[HSE06 + Boltzmann transport with a constant mean free path] HfAs2 [Pnma, no. 62], r2SCAN structure, axes b < a < c (remark: the same calculation in r2SCAN missed its lab check; a component's sign depends on the scattering that is assumed; so anisotropic that a polycrystal's value can lie far from the mean): ordinary weak-field Hall coefficient at 295 K (negative if electron-like) (field along a) = 53.7 ×10⁻¹⁰ m³/C, ordinary weak-field Hall coefficient at 295 K (negative if electron-like) (field along b) = -30.5 ×10⁻¹⁰ m³/C, ordinary weak-field Hall coefficient at 295 K (negative if electron-like) (field along c) = 22.2 ×10⁻¹⁰ m³/C, ordinary weak-field Hall coefficient at 295 K (negative if electron-like) (averaged over directions) = 15.1 ×10⁻¹⁰ m³/C
[PBEsol (partly with r²SCAN force constants) + T-matrix and Boltzmann transport] diamond-cubic Ge [Fd-3m], Be on Ge's site, charge -2, no free-carrier scattering (remark: the same calculation in r2SCAN missed its lab check on dopants that give free carriers; from a small supercell, whose images affect the defect strongly; the host's gap nearly or wholly closes in this functional): lattice thermal conductivity at 300 K (1e17 defects/cm³) = 49.9 W/(m K), lattice thermal conductivity at 300 K (1e18 defects/cm³) = 49.8 W/(m K), lattice thermal conductivity at 300 K (1e19 defects/cm³) = 48.4 W/(m K), lattice thermal conductivity at 300 K (1e20 defects/cm³) = 39.7 W/(m K), lattice thermal conductivity at 300 K (1e21 defects/cm³) = 20.2 W/(m K)
[ωB97X-D3(BJ)] gas-phase insertion reaction of SiH2 with Al(CH3)3 giving Al(SiH2CH3)(CH3)2: Al-C distance (broken bond, in the product) = 3.64 Å, Al-C Mayer bond order (broken bond, in the product) = 0.00, Al-Si distance (new bond in the product) = 2.45 Å, Al-Si Mayer bond order (new bond in the product) = 0.90, Si-C distance (new bond in the product) = 1.89 Å, Si-C Mayer bond order (new bond in the product) = 1.10
[PBE0-D3(BJ)//ωB97X-D3(BJ)] the gas-phase dissociative electron attachment e⁻ + ZnEt(SH) → ZnEt⁻ + SH (remark: not checked against measurements): thermochemical threshold energy at 0 K = 2.89 eV
[r²SCAN-D4//ωB97X-D3(BJ)] the gas-phase dissociative ionization e⁻ + BH3 → BH2 + H⁺ + 2 e⁻ (remark: not checked against measurements): thermochemical threshold energy at 0 K = 17.89 eV
[ωB97M(2)//PBE0-D3(BJ)] gas-phase reaction GaCl2(OPh) → GaCl2 + OPh (remark: not checked against measurements): bond dissociation enthalpy at 298 K = 295.2 kJ/mol
[LAK on r²SCAN geometries] amorphous oxide of Ga and Zn in the atomic ratio 1:5, Zn atom (bonded to 4 O at 1.83 to 2.03 Å), defect-free, quenched sample 2 (remark: such values missed their lab check; a learned potential made the glass; the sign means little, as η is near 1): quadrupole coupling C_Q of ⁶⁷Zn = -25.8 MHz
[r²SCAN] amorphous In-Ga-Zn oxide (In:Ga:Zn = 2:1:1), O atom (bonded to 3 In and 1 Ga; 2.56 Å from the defect) at an O vacancy (charge 0; the missing O was bonded to 2 In, 1 Ga and 1 Zn; nearest metals Zn at 1.4 Å, In at 2.3 Å, In at 2.4 Å, Ga at 2.4 Å and Zn at 3.5 Å) (remark: such values missed their lab check; a learned potential made the glass; it may ionize in a larger cell): quadrupole coupling C_Q of ¹⁷O = 3.88 MHz, field-gradient asymmetry η = 0.48